{"formula": "the reaction Al(CH3)3* + MoO2I2* → Al(CH3)3I* + MoO2I* on Mo(111)", "xc": "harmonic transition-state theory on RPBE//rev-vdW-DF2", "remark": "a pose with a barely broken bond is lower; the barrier may be far too high, as the path may not begin at the reactant's lowest pose; only an estimate, as no saddle converged; further bonds break past the saddle", "log10 of the reverse reaction rate per site in s⁻¹ at unit coverages and 300 °C": -1.0}
{"formula": "decomposition of CH3C(CH2)CH3* into CH3C(CH)CH3* and H* over the Mo/Si-terminated (110) facet of MoSi2 in its tetragonal phase", "xc": "harmonic transition-state theory on RPBE//rev-vdW-DF2", "log10 of the reverse reaction rate per site in s⁻¹ at unit coverages and 300 °C": 9.0, "log10 of the reactive sticking coefficient at 300 °C": -11.2}
{"formula": "the reaction SiH2I2* → SiHI2* + H* on Si-terminated tetragonal WSi2(112) precovered with 12.9 O per nm²", "case": "1.24 nm² cell", "xc": "harmonic transition-state theory on r2SCAN+rVV10//rev-vdW-DF2", "remark": "the same calculation in rev-vdW-DF2 missed its lab check on clean surfaces' barriers; the surface itself rearranges; may include a further rebuilding of the surface", "log10 of the reverse reaction rate per site in s⁻¹ at unit coverages and 300 °C": -1.5, "log10 of the unblocked reaction probability per gas-surface encounter at 300 °C (no blocking by the layer)": -8.3}
{"formula": "AlH(CH3)2* ⟶ AlH(CH3)* + CH3* on Al/Ni-terminated NiAl(110) with an acetylacetonate areal density of 2.4 per nm²", "case": "1.64 nm² cell, acac: acetylacetonate", "xc": "harmonic transition-state theory on optB88-vdW//rev-vdW-DF2", "remark": "the same calculation in rev-vdW-DF2 missed its lab check on clean surfaces' barriers", "log10 of the reverse reaction rate per site in s⁻¹ at unit coverages and 300 °C": 5.8, "log10 of the unblocked reaction probability per gas-surface encounter at 300 °C (no blocking by the layer)": 0.0}
{"formula": "the reaction CH3CH2OH* → CH3CHOH* + H* on Ru(0001) precovered with 11.8 F per nm²", "case": "1.02 nm² cell", "xc": "harmonic transition-state theory on RPBE//rev-vdW-DF2", "remark": "includes a transfer of charge that depends on the cell, and is probably overstated", "log10 of the reverse reaction rate per site in s⁻¹ at unit coverages and 300 °C": -9.1}
{"formula": "reaction CH3* → CH2* + H* on Si-terminated Mo3Si(110) precovered with 7.4 CH3 per nm²", "case": "1.35 nm² cell", "xc": "harmonic transition-state theory on rev-vdW-DF2", "remark": "this method missed its lab check on clean surfaces' barriers; the layer rearranges into a lower form than its reference; the layer has a lower arrangement that the search missed; the barrier may be too high, as the path starts above the reactants' lowest state", "log10 of the reverse reaction rate per site in s⁻¹ at unit coverages and 300 °C": 6.9}
{"formula": "the reaction HCOOH* → CHOH* + O* on Ir(111) precovered with 7.8 CO per nm²", "case": "1.03 nm² cell", "xc": "harmonic transition-state theory on RPBE//rev-vdW-DF2", "remark": "the layer rearranges into a higher form than its reference, and a lower one may exist; the barrier may be too high, as the path starts above the reactants' lowest state", "log10 of the reverse reaction rate per site in s⁻¹ at unit coverages and 300 °C": 5.1}
{"formula": "the reaction H2O2* → 2 OH* on Rh(111) precovered with 6.0 Cl per nm²", "case": "1.01 nm² cell", "xc": "harmonic transition-state theory on optB88-vdW//rev-vdW-DF2", "remark": "the same calculation in rev-vdW-DF2 missed its lab check on clean surfaces' barriers; the saddle has no imaginary mode on a rigid slab; the saddle is mainly another motion than the bond's breaking", "log10 of the reverse reaction rate per site in s⁻¹ at unit coverages and 300 °C": -7.5}